First-principles data

formula  space group  theory  heat of formation [eV per atom]
La5AgPb3  P63/mcm  r2SCAN  -0.70
Ag2PbPuBr8  P-1  r2SCAN+rVV10  -1.04
AgPdF4  P21/c  r2SCAN  -1.42
Ti3Pt2Ga2  C2/m  r2SCAN  -0.75
Gd3Mg3PtGe2  P-62m  r2SCAN  -0.87
Li3ZrV2S6  C2/m  r2SCAN  -1.55
Cs2CuPuI6  C2/m  r2SCAN+U  -1.36
CuPtTaO6  P42nm  r2SCAN  -1.53
C6H10Cl6N4Sn  P21/c  r2SCAN+rVV10  -0.48
BaCaAu2In  I-4m2  r2SCAN  -0.73
cubic double perovskite Ba2MgOsO6  -  r2SCAN  -2.46
Rh2FeGa  Fm-3m  r2SCAN  -0.55
Gd2VZnAs2O2  P-4m2  r2SCAN  -1.99
SrMnB2O5  Pbca  r2SCAN+U  -2.79
NiIrSe4  P2/m  r2SCAN+rVV10  -0.35
LaCoN3  C2/m  r2SCAN  -0.61
VMnIrZn  F-43m  r2SCAN  -0.33
RbCr3F9  P6/mmm  r2SCAN+U  -3.00
ScRuPtAl  Pmmm  r2SCAN  -1.03
Sr2Pt3AuSi4  P-4m2  r2SCAN  -0.86
Pb2(PO4)I  P21/c  r2SCAN  -1.84
NaCaMgCrSi4O12  C2  r2SCAN+U  -3.06
V7As4  C2/m  r2SCAN  -0.54
LaY2Ni3In3  Amm2  r2SCAN  -0.52